| compound | system | method | remark | result |
|---|---|---|---|---|
| bare TiN(100) surface | reaction [C3H4F3S]* + Ru(EtCp)2 → EtCp* + [C3H4F3S]Ru(EtCp) (Ru(EtCp)2 = bis(ethylcyclopentadienyl)ruthenium) at a full inhibitor layer of CF3C2H4SH (bound by CF3C2H4SH → C3H4SF3* + ½ H2; 5.6 per nm²), less one molecule per cell,, 1.78 nm² supercell, gas pressure 10 Pa | transition-state theory on optB88-vdW//r²SCAN+rVV10 | not checked against measurements; from a constrained structure, not a true saddle; with estimated vibrations | Arrhenius activation energy referenced to the adsorbed state at 250 °C 6.24 eV; decadic logarithm of the rate coefficient in s⁻¹ for reaction out of the adsorbed state at 250 °C -46.6; log10 of the fraction of impinging molecules that react at 250 °C -56.8 |
| Ru(0001) with a (2×2) overlayer of 0.25 ML O in hcp hollow sites | reaction [C4H9S]* + HfCl4 → Cl* + [C4H9S]HfCl3 at a full inhibitor layer of butanethiol (bound by BuSH → C4H9S* + ½ H2; 5.7 per nm²), 1.76 nm² supercell, gas pressure 10 Pa | transition-state theory on r²SCAN+rVV10 | not checked against measurements; from a constrained structure, not a true saddle; the top may be a constrained point on the way into the layer; with estimated vibrations | Arrhenius activation energy referenced to the adsorbed state at 250 °C 2.22 eV; log10 A (s⁻¹), reaction from the adsorbed state, 250 °C 12.1; decadic logarithm of the rate coefficient in s⁻¹ for reaction out of the adsorbed state at 250 °C -9.4; log10 of the fraction of impinging molecules that react at 250 °C -23.5 |
| bare W(110) | reaction HfI4 → HfI3* + I* at a full inhibitor layer of aniline (bound by aniline → C6H6N* + ½ H2; 2.7 per nm²), 1.48 nm² cell, gas at 10 Pa | transition-state theory on optB88-vdW//r²SCAN+rVV10 | not checked against measurements; a higher saddle may lie on the way; with estimated vibrations | Arrhenius activation energy referenced to the adsorbed state at 250 °C 0.32 eV; decadic logarithm of the rate coefficient in s⁻¹ for reaction out of the adsorbed state at 250 °C 10.1; decadic logarithm of the reverse reaction rate constant, k in s⁻¹, at 250 °C 6.6; log10 of the forward rate per site in s⁻¹ at 250 °C, ignoring the reverse reaction 3.9 |
| clean copper (110) surface | reaction Hf(NMe2)4 → C8H23HfN4* + H* (by C-H scission; Hf(NMe2)4 = tetrakis(dimethylamido)hafnium) at a full inhibitor layer of aniline (bound by aniline → C6H6N* + ½ H2; 3.7 per nm²), less one molecule per cell,, 1.08 nm² supercell, gas pressure 10 Pa | transition-state theory on rev-vdW-DF2//r²SCAN+rVV10 | not checked against measurements; with estimated vibrations | Arrhenius activation energy referenced to the adsorbed state at 250 °C 0.59 eV; decadic logarithm of the rate coefficient in s⁻¹ for reaction out of the adsorbed state at 250 °C 7.4; decadic logarithm of the reverse reaction rate constant, k in s⁻¹, at 250 °C 12.4; log10 of the fraction of impinging molecules that react at 250 °C -5.2 |
| aminated monoclinic HfO2(001), with 3.8 bridging NH2 and 3.8 bridging OH per nm² | reaction O-H* + MoF6 → O-MoF5* + HF, 1.06 nm² cell, gas at 10 Pa | transition-state theory on HSE06-D3(BJ)//r²SCAN+rVV10 | r2SCAN+rVV10 missed its lab check on sticking probabilities; a lower path may exist; includes a surface proton's move; the slab has a lower form | Arrhenius activation energy referenced to the adsorbed state at 250 °C 0.82 eV; decadic logarithm of the rate coefficient in s⁻¹ for reaction out of the adsorbed state at 250 °C 5.4 |
| Ru(cymene)(chd)-dosed a-SiO2, 4.1 OH/nm², i.e. O-H* + Ru(cymene)(chd) → O-Ru(cymene)(chd·H)* | reaction Ru(cymene)(chd·H)* + H2 → RuH(cymene)(chd·H)* + H* (with that H on an atom that held the fragment), 1.45 nm² supercell, gas pressure 10 Pa | transition-state theory on optB88-vdW//r²SCAN+rVV10 | not checked against measurements; a lower path may exist; one patch of a glass that a learned potential made; the precursor's own reaction is doubtful; the slab has a lower form | Arrhenius activation energy referenced to the adsorbed state at 250 °C 1.14 eV; decadic logarithm of the rate coefficient in s⁻¹ for reaction out of the adsorbed state at 250 °C -1.2; log10 of the forward rate per site in s⁻¹ at 250 °C, ignoring the reverse reaction -7.0 |
| disordered RuO2 layer on Ru(0001), with 3.8 OH per nm² (a model of ruthenium's native oxide) | reaction C4H9S* + H2 → BuSH + H* at a full inhibitor layer of butanethiol (bound by BuSH + OH* → C4H9S* + H2O; 3.8 per nm²), 1.57 nm² cell, gas at 10 Pa | transition-state theory on r²SCAN+rVV10 | this method missed its lab check on layers' densities and losses; a structure isn't fully relaxed; its electronic state is in doubt; one patch of a glass that a learned potential made | Arrhenius activation energy referenced to the adsorbed state at 250 °C 1.17 eV; log10 A (s⁻¹), reaction from the adsorbed state, 250 °C 13.2; decadic logarithm of the rate coefficient in s⁻¹ for reaction out of the adsorbed state at 250 °C 2.0; log10 of the fraction of impinging molecules that react at 250 °C -12.6 |
| amorphous MoO3 surface bearing 4.1 OH groups per square nanometer, a model of the native oxide on Mo metal | reaction O-H* + MoO2Cl2 → O-MoO2Cl* + HCl at a full inhibitor layer of bis(dimethylamino)dimethylsilane (bound by SiMe2(NMe2)2 + H* → SiC4H12N* + C2H7N; 2.0 per nm²), less one molecule per cell,, 1.46 nm² supercell, gas pressure 10 Pa | transition-state theory on rev-vdW-DF2//r²SCAN+rVV10 | not checked against measurements; one patch of a glass that a learned potential made; with estimated vibrations | Arrhenius activation energy referenced to the adsorbed state at 400 °C 0.23 eV; decadic logarithm of the rate coefficient in s⁻¹ for reaction out of the adsorbed state at 400 °C 10.3; decadic logarithm of the reverse reaction rate constant, k in s⁻¹, at 400 °C 10.2; log10 of the fraction of impinging molecules that react at 400 °C -3.0 |
| uncovered cubic TaN(100) in a distorted form | reaction [C4H9O3P]H* + MoCl5 → [C4H9O3P]MoCl4* + HCl at a full inhibitor layer of butylphosphonic acid (bound by BuPO3H2 → PC4H10O3* + ½ H2; 5.2 per nm²), 1.54 nm² supercell, gas pressure 10 Pa | transition-state theory on r²SCAN+rVV10 | not checked against measurements; each molecule is taken to wait as the bound ion; its electronic state is in doubt; the adsorbed precursor is ionized, so this holds only at about one per cell; the ideal slab's distortion is peculiar to this cell; with estimated vibrations | Arrhenius activation energy referenced to the adsorbed state at 400 °C 2.67 eV; log10 A (s⁻¹), reaction from the adsorbed state, 400 °C 10.4; decadic logarithm of the rate coefficient in s⁻¹ for reaction out of the adsorbed state at 400 °C -9.5 |
| Mo(110), with half a layer of O in threefold hollows (2×1) | reaction RuCp2 → C10H9Ru* + H* (by C-H scission, on the surface's metal atoms; RuCp2 = bis(cyclopentadienyl)ruthenium), 1.12 nm² cell, gas at 10 Pa | transition-state theory on rev-vdW-DF2//r²SCAN+rVV10 | this method missed its lab check on sticking probabilities | Arrhenius activation energy referenced to the adsorbed state at 250 °C 0.64 eV; decadic logarithm of the rate coefficient in s⁻¹ for reaction out of the adsorbed state at 250 °C 6.3; decadic logarithm of the reverse reaction rate constant, k in s⁻¹, at 250 °C 5.5; log10 of the fraction of impinging molecules that react at 250 °C -4.6 |
| amorphous Al2O3 surface with an OH density of 7.2 nm⁻² | reaction [C8H11O2Si]* + Mo(CO)6 → [C8H11O2Si]Mo(CO)5* + CO at a full inhibitor layer of trimethoxy(phenyl)silane (bound by SiPh(OMe)3 + H* → SiC8H11O2* + CH4O; 1.8 per nm²), 1.11 nm² supercell, gas pressure 10 Pa | transition-state theory on HSE06-D3(BJ)//r²SCAN+rVV10 | not checked against measurements; one patch of a glass that a learned potential made; the slab has a lower form; with estimated vibrations | Arrhenius activation energy referenced to the adsorbed state at 250 °C 1.38 eV; decadic logarithm of the rate coefficient in s⁻¹ for reaction out of the adsorbed state at 250 °C -0.4; decadic logarithm of the reverse reaction rate constant, k in s⁻¹, at 250 °C 7.5; log10 of the fraction of impinging molecules that react at 250 °C -12.0 |